Computed values

zinc blende gallium phosphide [F-43m], Si–Cd defect pair (SiGa–CdGa), defect charge 0, Cs point symmetry | HSE06 at r2SCAN's lattice | mean distance from Si to 4 P neighbours (for the defect's Si, 64-site cell, one k-point) 2.273 Å